DFT results

SnHgAs2 in Cm was studied in PET-MAD-S 1.6 (machine-learned potential), where its Hill-averaged shear modulus G_H equals 18.16 GPa, its modulus of elasticity (Hill average) equals 49.07 GPa, its ν_H equals 0.351, its polycrystalline longitudinal sound velocity equals 3.421 km/s, its polycrystalline transverse sound velocity equals 1.637 km/s and its Debye temperature from elastic wave velocities equals 178.9 K.